| Formula | Space group | System | Method | Remark | Quadrupole coupling eQVzz/h of ⁹¹Zr [MHz] | Net spin on the atom (in its Voronoi cell) [electrons] |
|---|---|---|---|---|---|---|
| monoclinic ZrO2 | No. 14 | titanium–calcium defect pair (TiZr–CaZr), charge -1, spin 1/2, about C1 symmetry, nucleus: Zr with 7 O at 1.99 to 2.35 Å, 2.19 Å from the atom with the most spin | PBEsol on HSE06 geometries | this charge is never the stable one | -39.5 | -0.011 |